First-principles data

Compound; Space group; System; Method; Remark; Smallest-magnitude principal value of the ²⁹Si hyperfine tensor [MHz]; Intermediate-magnitude principal value of the ²⁹Si hyperfine tensor [MHz]; ²⁹Si HF tensor principal value A_ii (largest in magnitude) [MHz]
4H-SiC; P6_3mc; (O_C + O_C) complex, 4H polytype, charge +1, spin 1/2, on the hexagonal site of C and the hexagonal site of C, about C1 symmetry, nucleus: Si with 3 C at 1.87 to 1.88 Å, with the most spin; HSE06; "this charge is never the stable one; the isotropic part lacks core polarization"; -289; -293; -436
Si; -; (Fe_i + B_Si) complex, charge +1, spin 2, about Cs symmetry, nucleus: Si with 1 B at 2.10 Å and 3 Si at 2.39 Å, 4.27 Å from the atom with the most spin; HSE06; the isotropic part lacks core polarization; -8.51; -8.63; -12.2
β-Si3N4; -; (O_i + P_Si) complex, charge 0, spin 1/2, about Cs symmetry, nucleus: Si with 4 N at 1.72 to 1.73 Å, 1.72 Å from the atom with the most spin, mean of 2 alike; HSE06; the isotropic part lacks core polarization; 31.0; 32.1; 33.6
α-quartz SiO2; P3221; C on O's site next to Mg on Si's site, charge -1, spin 1/2, about C1 symmetry, nucleus: Si with 3 O at 1.63 to 1.65 Å and 1 C at 1.79 Å, 1.79 Å from the atom with the most spin; HSE06; the isotropic part lacks core polarization; 36.6; 53.2; 54.0